Calculated properties

Task: estimate the DFT-PBEsol result for Y3Al in P63/mmc.
Answer: minimum eigenvalue of the electron-phonon resistivity tensor ρ_e-ph at 300 K 94.77 uOhm cm, resistivity anisotropy ρ_max/ρ_min 1.19, phonon contribution to the electrical resistivity at 77 K (Ziman formula) 21.47 uOhm cm, temperature coefficient of the phonon-limited resistivity at 300 K 0.35 % per K, Drude relaxation time at 300 K 5.1 fs and plasma frequency (PBEsol) 2.99 eV